First-principles data

* V₄CuAgGa₂ [Pm, No. 6]: HSE12s (remark: doubtful) energy of mixing ΔE_mix (reference states: V₂CuGa and V₂AgGa, both in space group P21/m) 9.477 meV atom⁻¹